Calculated properties

Calculations on a Ni-for-Sc substitution in orthorhombic Sr$_2$ScGaO$_5$ (in the growth that favours it most) with r²SCAN with HSE06 band edges yield a formation energy with Fermi level at valence band top (charge +1) of -0.69 eV, a formation energy with Fermi level at valence band top (charge 0) of 0.14 eV and a formation energy with Fermi level at valence band top (charge -1) of 2.23 eV.
With r²SCAN with HSE06 band edges, we obtain for Na on Zr's site in ZrO2 in Pca21 (remark: further charges may be stable) a unpaired electrons (charge 0) of 1, a unpaired electrons (charge -1) of 0.00 and a unpaired electrons (charge -3) of 0.00.
With r²SCAN with HSE06 band edges, we obtain for La on Sr's site in Sr2InTaO6 in P21/c (in the growth that favours it most) a formation energy with Fermi level in mid gap of -0.52 eV.
Calculations on GaSeCl in Pmn2$_1$, #31 with r²SCAN+rVV10 yield an energy above hull of 0.0 meV/atom, a cohesive energy of 3.38 eV/atom and a density of 3.98 g/cm³. Experimentally, GaSeCl (phase not stated) has a density of 3.54 g/cm³.
With r²SCAN, we obtain for the (110) surface of CoGa$_4$ in Im$\bar{3}$m, #229 (terminated by a half-occupied layer of Ga over CoGa$_2$) an outer atoms move out from slab middle (Ga) of -0.77 Å.
With HSE, we obtain for the (100) surface of ZnSO4 in Pnma (ending in O over S and 3 O, from the bulk band edges) an ionization energy of 10.94 eV.
Calculations on the (210) surface of cubic SrZrO3 in Pm-3m (ending in SrO over ZrO2, from the bulk band edges) with HSE yield an electron affinity of 0.03 eV.
Calculations on interstitial Si in SrSi7P10 in P1 with r²SCAN with HSE06 band edges (remark: further charges may be stable) yield a transition level above valence band (+2/+1) of 1.28 eV, a transition level below conduction band (+2/+1) of 0.08 eV, a transition level above valence band (+1/0) of 1.34 eV and a transition level below conduction band (+1/0) of 0.02 eV.